NaMgBN$_{2}$ (I$\bar{4}$m2, No. 119), uniaxial [001] strain of -2.25%
functional: PBEsol
cell volume per atom: 15 A^3/atom